Calculated properties

ferroelectric orthorhombic HfO2, O_i–Zr_Hf complex, charge +1, spin 1/2, about C1 symmetry, nucleus: O with 3 Hf at 2.06 to 2.15 Å, 2.54 Å from the atom with the most spin; r2SCAN on HSE06 geometries (remark: this charge is never the stable one; the electron may be partly the host's own; in a test radical the isotropic part was over 25% off the all-electron value); ¹⁷O Fermi contact term: -10.7 MHz; ¹⁷O dipolar hyperfine coupling T (A∥ = a_iso + 2T): -7.95 MHz